DFT results

At the DD-r²SCANH level, orthorhombic Bi1 Li2 Na1 O4 (Fmmm, orthorhombic) shows a median optical excitation energy of 7.969 eV.
At the HSE level, a Co_Cu center in tetragonal Ag2 Cu1 S4 Si1 (I-4, tetragonal) (1 out of 4) (remark: doubtful) shows a ΔE_sub of -2.03 eV.
At the HISS level, a (110) slab of Cl6 Cs2 Fe1 Li1 (approx. thickness 14 Å, Br instead of the outermost Cl) shows a conduction band minimum below the vacuum level of 5.29 eV.
At the rev-vdW-DF2 level, a Te_Se× center (site 4 of 9) in trigonal Hf1 Pt4 Se9 Te1 (P3m1, trigonal) (calculated in a cell of 45 atoms) shows a mean density of states in a window of roughly ±0.4 eV centred on EF of 0.253 states/eV per atom.
According to r²SCAN, the (010) surface of ScBiSe3 (P21/m) (7.9 Å film) has a calculated band gap of 1.63 eV.
At the r²SCAN level, the (001) face of orthorhombic In1 Pt4 (Imma, orthorhombic) (6.9 Å slab) shows an average distance from each atom to its closest neighbor of 2.662 angstrom, a film thickness (nucleus to nucleus) of 5.209 angstrom and a minimum atomic pair distance r_min of 2.605 angstrom.
According to vdW-DF-cx, a (10-10) slab of Ag2 Cr1 O2 (approx. thickness 10 Å, Au instead of the outermost Ag) has a mean density of states in a window of roughly ±0.2 eV centred on EF of 0.289 states/eV per atom, a degree of spin polarisation around EF of 73.99 % and a largest atomic spin magnetic moment of 2.585 Bohr magnetons.
At the LDA level, GeBiSbTe4 (C2/m) (remark: doubtful: it includes the strain energy of another functional's geometry) shows a heat of formation of -0.14 eV per atom.
According to GGA-PBEsol, a V_Ta× center in hexagonal Ge1 Mn3 Ta2 (P63/mmc, hexagonal) (36-atom supercell, elemental reference states) has a formation energy of 3.96 eV.
At the r²SCAN level, tetragonal Co1 F4 Rb2 (I4/mmm, tetragonal) shows a mean density of states in a window of roughly ±0.2 eV centred on EF of 0.613 states/eV per atom, a degree of spin polarisation around EF of -100 % and a largest atomic spin magnetic moment of 2.749 Bohr magnetons.
At the r²SCAN level, the (11-20) face of rhombohedral Ag1 Co2 Ir1 (R-3m, rhombohedral) (5.3 Å slab) shows a mean density of states in a window of roughly ±0.2 eV centred on EF of 0.724 states/eV per atom, a degree of spin polarisation around EF of -28.50 % and a largest atomic spin magnetic moment of 2.119 Bohr magnetons.
According to r²SCAN, Cl substituting for P (next to 3 Ta and 3 W) in TaW2MoP4 (P-6m2) (1 in 16) has a ΔE_sub of 3.10 eV.
According to r²SCAN+rVV10, an Au_Pd center in tetragonal Ca2 Pd2 Sr1 (P4/mbm, tetragonal) (1 out of 12) has a mean density of states in a window of roughly ±0.4 eV centred on EF of 0.419 states/eV per atom.
According to GGA-PBEsol, triclinic C3 Ta2 Ti2 (P-1, triclinic) has a calculated band gap of 0.00 eV.
At the HSE level, an In_Sn center in monoclinic Cs2 S4 Sn2 Sr1 (C2/m, monoclinic) (1 out of 6) (remark: doubtful: it includes the strain energy of another functional's geometry) shows a ΔE_sub of 0.11 eV.
According to HSE, rhombohedral Mn7 Zr6 (R-3m, rhombohedral) has a calculated band gap of 0.00 eV.
At the r²SCAN-L level, a Ca_Sc center in tetragonal Ag1 Ba2 O4 Sc1 (P4/mmm, tetragonal) (1 out of 4) (remark: doubtful: it includes the strain energy of another functional's geometry) shows a ΔE_sub of 4.38 eV.
According to r²SCAN, a La_Cu× center in quadruple perovskite LaFe4Cu3O12 (40-atom supercell, elemental reference states) (remark: doubtful) has a formation energy of -5.68 eV.
According to HSE, a Li_Mg center in monoclinic Ga2 Mg1 Se2 Te2 (C2, monoclinic) (1 out of 5) has a calculated widest band gap in the vicinity of the Fermi level of 1.976 eV, a total spin magnetic moment of the cell of 1 Bohr magnetons and a largest atomic spin magnetic moment of 0.119 Bohr magnetons.
According to GGA-PBEsol, Fe5CoPd3Pt (Pmm2) has a mean density of states in a window of roughly ±0.4 eV centred on EF of 0.866 states/eV per atom, a degree of spin polarisation around EF of -48.56 %, a largest atomic spin magnetic moment of 2.969 Bohr magnetons and a ΔE_mix vs. Pmmm Fe5CoPt4 and Pmmm Fe5CoPd4 of 0.681 meV atom⁻¹.
At the r²SCAN level, a Mo_Hf center (next to 3 C and 3 N) in trigonal C2 Hf2 N1 Zr1 (P3m1, trigonal) (1 out of 8) shows a unit cell dimension a of 3.260 angstrom, a unit-cell parameter c of 7.974 angstrom, a mean distance between the dopant and its 6 nearest neighbours of 2.280 angstrom and a volume change per atom of -1.282 %.
According to GGA-PBEsol, the (100) surface of BaCuSi (P4/nmm) (8.3 Å film) has a workfunction of 2.91 eV.
At the HSE12 level, the (110) face of cubic Ag1 Pd2 Sn1 (Fm-3m, cubic) (9.0 Å slab) shows a calculated band gap of 0.00 eV.
According to GGA-PBEsol, monoclinic Al3 C3 Hf4 Ta2 (C2/c, monoclinic) has a mean density of states in a window of roughly ±0.4 eV centred on EF of 0.324 states/eV per atom.